DFT results

Task: estimate the HISS result for Co substituting for Hf (Co_Hf) in monoclinic hafnia (total magnetic moment 2 μB for q = +1 and 3 μB for q = 0, metastable configuration at q = 0) (remark: the same atoms are lower as another defect; the spin is unsure; a lower electronic state was found; such values missed their lab check).
Answer: spectral width of the emission at T = 0 K (e⁻ capture, initial q = +1) 0.61 eV

Task: estimate the DFT-r2SCAN result for GaN in P63mc (wurtzite structure, in shear on (10-10) along [-12-10], other stresses relaxed).
Answer: shear stress based on instantaneous area at a shear strain γ of 1.4% 1.56 GPa, shear stress based on instantaneous area at a shear strain γ of 3.5% 3.95 GPa, shear stress based on instantaneous area at a shear strain γ of 7% 7.82 GPa, shear stress based on instantaneous area at a shear strain γ of 10.5% 11.3 GPa, shear stress based on instantaneous area at a shear strain γ of 14% 14.4 GPa and shear stress based on instantaneous area at a shear strain γ of 17.5% 17.0 GPa

Task: estimate the optB88-vdW//rev-vdW-DF2 result for CH3 adsorbed on δ-Ni2Si(100) (b < a < c setting) with Ni termination (remark: the same calculation in rev-vdW-DF2 missed its lab check).
Answer: adsorption energy (negative values indicate binding) -2.11 eV and energy of formation from CH4(g) and H2(g) 0.31 eV

Q: What does r2SCAN+rVV10 give for the band of the In-F stretch of F bonded to two In (4 modes per cell) on fluorinated bixbyite In2O3(111), with 10.1 F per nm² (cell covering 1.8 square nanometres) (remark: one of several forms of this termination)?
A: The bond length averaged over the stretching bonds is 2.088 Å.